Calculated properties

| Crystal | Space group | Case | Method | Result |
|---|---|---|---|---|
| Na3PO4 | R3c | ion: Na, by: vacancy, directions: 1 | r2SCAN (on a learned potential's structures, which DFT didn't relax again where its forces were small, with any size correction from that potential's own relaxations) | migration barrier for Na by vacancies 0.03 eV |
| KAcSbH | P4/nmm | - | r2SCAN+rVV10 | density 5.25 g/cm³; energy above competing phases 153 meV/atom; cohesive energy 3.24 eV/atom |
| Pr4PtP3 | Pm-3m | - | r²SCAN | density 6.65 g/cm³; energy above competing phases 111 meV/atom; states at Fermi level 0.69 per eV per atom |
| TiTe3 | P63/mcm | - | rev-vdW-DF2 | net magnetic moment 0.00 μB per atom |